Calculated properties

HSE06 hybrid DFT gives a substitutional bromine impurity at the sulfur site (BrS) in stibnite diantimony trisulfide (space group No. 62) (on the 4c site with 3 Sb neighbours at a mean 2.75 Å) a distance from the Br atom to its nearest neighbour, Sb (charge +1) of 2.89 Å, a displacement of the Br atom from the lattice site (charge +1) of 0.08 Å, a distance from the Br atom to its nearest neighbour, Sb (charge -1) of 2.67 Å and a displacement of the Br atom from the lattice site (charge -1) of 0.12 Å.